Computed values

TaSb3O7 (P-1), (10-1) surface; r²SCAN+rVV10; IP 5.20 eV
(100) triclinic ScTe5 surface (#2); r²SCAN; IP 4.88 eV
IrAsS (Pca21), (010) surface; r²SCAN; IP 5.59 eV
(001) orthorhombic Mg2OSe surface (#59); r²SCAN; IP 5.46 eV
chalcopyrite InGaP2 (I-42d), (110) surface; r²SCAN+rVV10; IP 5.50 eV
rhombohedral platinum disulphide (PtS2) (#166), (0001) surface plane; r²SCAN+D4; IP 6.21 eV
(102) tetragonal InZn2AgTe4 surface (#121); r²SCAN+rVV10; IP 5.35 eV
(10-1) monoclinic Ba3Si4P6 surface (#11); r²SCAN+rVV10; IP 2.70 eV
orthorhombic magnesium tetraboride (MgB4) (#62), (210) surface plane; DFT-LDA; IP 4.56 eV
(100) orthorhombic CuK2As surface (#63); r²SCAN+rVV10; IP 1.66 eV
(010) monoclinic BaBS3 surface (#14); r²SCAN; IP 6.00 eV
(010) orthorhombic Sc2Fe2S5 surface (#36); r²SCAN; IP 5.60 eV
Ca2AuTaO6 (P21/m), (12-1) surface; r²SCAN; IP 6.74 eV
(10-14) rhombohedral Ge2TeS surface (#166); r²SCAN; IP 4.35 eV
CdGaSbS (Pca21), (010) surface; r²SCAN; IP 4.99 eV
AuSiP (R3m), (11-20) surface; r²SCAN+rVV10; IP 5.69 eV
(010) orthorhombic GaCdSbTe surface (#29); r²SCAN+rVV10; IP 4.92 eV
(010) orthorhombic ZnCdMg2S4 surface (#31); r²SCAN; IP 6.70 eV
MgIn2SnAs4 (I-42m), (102) surface; r²SCAN+rVV10; IP 5.18 eV
(110) tetragonal CuNa3O2 surface (#136); r²SCAN; IP 3.09 eV
(102) tetragonal ZnMg3Te4 surface (#121); r²SCAN; IP 5.91 eV
Na2Te2O7 (Imma), (010) surface; r²SCAN; IP 7.15 eV
orthorhombic gadolinium orthochromite (GdCrO3) (#62), (121) surface plane; r²SCAN; IP 5.06 eV
Ca2Sn (Pnma), (100) surface; r²SCAN; IP 2.68 eV